First-principles data

Compound; Space group; System; Method; Remark; Result
Pt₃Fe; P4/mmm, No. 123; Mg incorporated on the Pt sublattice (site 2 of 2), substituted fraction x = 1/24; GGA-PBEsol; -; substitution energy -0.91 eV
RhW; -; (110) film, film thickness ~8 Å, {100}-oriented with respect to the parent cubic axes; vdW-DF-cx; -; N(E) within ~0.2 eV of EF 1.008 states/eV per atom
(010)-oriented Sn₂Pb₃S₂Te₃ surface; Cm, No. 8; 4.4 Å thick layer; DFT-LDA; -; CBM depth below vacuum 3.81 eV
(101)-oriented ZnIr₃Ru₂ surface; P4/mmm, No. 123; 13.1 Å thick layer; r2SCAN+SOC; -; N(E) within ~0.2 eV of EF 0.883 states/eV per atom
Ga2S2Te; I41md; Cl substituting for Te, 1 in 6; GGA-PBEsol; doubtful; "total magnetic moment per cell 0.110 Bohr magnetons; maximum spin magnetic moment on a single atom 0.014 Bohr magnetons"
Al₅W; P1̄, No. 2; -; v2-sregTM; -; N(E) within ~0.4 eV of EF 0.262 states/eV per atom
Zn₃SSeTe; Imm2, No. 44; -; GGA-PBEsol; -; "directional harmonic mean hole mass ⟨1/mh*⟩⁻¹ 0.232 m_0; Hill-averaged shear modulus GH 28.13 GPa; E_Hill 73.45 GPa; VRH Poisson's ratio 0.305; speed of sound (longitudinal, polycrystalline) 4.380 km/s"
AlGa₅P₂As₄; Pmm2, No. 25; -; r²SCAN; -; "lattice constant a 3.959 angstrom; b 3.959 angstrom; cell length c 16.77 angstrom"